DFT results

[r²SCAN with HSE06 band edges] ScEr₃K₄O₈ (space group No. 166), K on the Er site, in the growth regime where the defect forms most readily (remark: further charges may be stable): formation energy with the Fermi level at midgap = -0.07 eV